DFT results

Task: estimate the DFT (PBEsol) result for GeO8Ti3 (space group R3m) (biaxially strained by +3.6% in the (0001) plane, cell otherwise fixed).
Answer: computed band gap 3.26 eV

Task: estimate the MACE-MPA-0 (machine-learned potential) result for CO8Si3 (space group R3m) (remark: without LO-TO splitting).
Answer: top zone-centre optical mode 1327 cm^-1

Task: estimate the PBE+D3 result for ordered AlP0.5As0.5 (space group P3m1).
Answer: computed band gap 1.25 eV

Q: What does PET-OMat-S (machine-learned potential) give for Ag3Ni (space group Pnnm)?
A: The Hill shear modulus is 33.21 GPa and the isotropic Young's modulus in the Voigt–Reuss–Hill (VRH) scheme is 90.27 GPa.